First-principles data

compound & case & method & Y-Cl distance at the transition state (a bond that the reaction forms) [Å] & O-H distance at the transition state (a bond that the reaction forms) [Å] & scissile Cl–H bond length in the transition structure [Å] & O-Y distance at the transition state (a bond that the reaction breaks, shortest of 3) [Å] & O-Y distance at the transition state (a bond that the reaction breaks, longest of 3) [Å] \\
\hline
bare bixbyite Y2O3(111) & etch step *Y + *OH + HCl(g) → *Y-Cl + H2O(g) (HCl turning OH into H2O; once the site has reacted with 1 HCl), 1.94 nm² cell & r²SCAN+rVV10 & 3.21 & 1.44 & 1.39 & 2.41 & 2.88 \\